First-principles data

Crystal  Space group  System  Method  (0/-) charge transition level above the VBM [eV]  (0/-) charge transition level below the CBM [eV]
HfScCuSe$_{4}$  #74  $\mathrm{Mg_{Sc}}$  HSE  0.00  0.59